Simulation summary

formula	space group	system	functional	average nearest-neighbor distance [Å]	slab thickness between the outermost nuclei [Å]	shortest interatomic distance [Å]
hcp Al	#194	(101̄0) facet, 9.9 Å film	PBE	2.799	7.971	2.782
CoFe₃	#71	(010) facet, 4.0 Å film	PBEsol	2.358	2.053	2.325